Simulation summary

An O atom (bonded to C and Hf; one of 4 alike) of intact adsorbed Hf(OiPr)4 on α-cristobalite SiO2(101) with 4.9 single silanols per nm² (coverage 0.61 per nm²) was studied in HSE06 ΔSCF on r2SCAN+rVV10 geometries (remark: not checked against measurements; at best metastable, as a reacted form is lower), where its core-level O 1s binding-energy shift (relative to O bonded to C and Hf in gaseous Hf(OiPr)4) equals -0.23 eV. Within DFT-r2SCAN, an O atom (bonded to 1 In, 1 Ga and 2 Zn; 3.11 Å from the defect) at interstitial H (charge +1; as a hydroxyl; nearest metals In at 2.6 Å, Zn at 2.6 Å, In at 2.6 Å, Ga at 2.7 Å and Zn at 2.9 Å) in InGaZnO₄ quenched into the amorphous state at 3 K ps⁻¹ (remark: such values missed their lab check; a learned potential made the glass; includes a lasting rearrangement of the glass) is found to have a C_Q(¹⁷O) of 2.08 MHz and a ηQ of 0.19. a vacuum-separated HfO₂ (100) slab containing 3 cation planes and constructed from the non-centrosymmetric orthorhombic structure (space group Pca2_1) (polar axis ∥ c, adsorbate-free) was studied in r2SCAN+rVV10 (remark: not checked against measurements; it may have no barrier to the lower form; only metastable), where its average surface M–O_2c bond length equals 1.97 Å, its average Bader charge on surface O atoms bonded to 2 cations equals -1.23 e, its average surface M–O_3c bond length equals 2.13 Å, its average Bader charge on surface O atoms bonded to 3 cations equals -1.34 e, its average surface M–O_4c bond length equals 2.24 Å and its average Bader charge on surface O atoms bonded to 4 cations equals -1.36 e.